Computed values

Zr vacancy on Si-terminated C49 ZrSi2(021), without surface reconstruction by r2SCAN (remark: not checked against measurements; its lowest form is Si vacancy plus Si on Zr's site; a lower path may exist; a lower form of the defect may exist; another, rearranged cut of this plane is lower; this ideal face wouldn't be stable in equilibrium) → magnitude of the saddle's imaginary frequency (across [100]) 2.4 THz
Pd atom adsorbed on the Pd termination of Fe₂P-type Pd₂Si(11-20), unreconstructed surface, lowest-energy termination by r2SCAN (remark: not checked against measurements; this ideal face wouldn't be stable in equilibrium; the crystal distorts easily, so it may depend on the cell) → magnitude of the saddle's imaginary frequency (along [001]) 1.3 THz
Si vacancy on Si-terminated fluorite CoSi2(311), unreconstructed surface, lowest-energy termination by r2SCAN (remark: not checked against measurements; a lower path may exist; this ideal face wouldn't be stable in equilibrium) → magnitude of the saddle's imaginary frequency (across [0-11]) 4.9 THz
Ti vacancy on Si-terminated C49 TiSi2(021), without surface reconstruction by r2SCAN (remark: not checked against measurements; its lowest form is Si vacancy plus Ti vacancy plus Si adatom; a lower path may exist; another, rearranged cut of this plane is lower; this ideal face wouldn't be stable in equilibrium) → magnitude of the saddle's imaginary frequency (along [100]) 2.4 THz
Hf vacancy on Al-terminated D022 Al3Hf(112), most stable of the surface-atom displacements tried in the original surface cell by r2SCAN (remark: not checked against measurements; may not be converged with the cell's size) → magnitude of the saddle's imaginary frequency (along [11-1]) 1.5 THz
the Zr vacancy on Al/Zr-terminated L12 Al3Zr(100), ideal cut, lowest-energy termination by r2SCAN (remark: not checked against measurements; may include the magnetism of the slab's underside; uses lower magnetic states in which it wasn't relaxed) → magnitude of the saddle's imaginary frequency 2.0 THz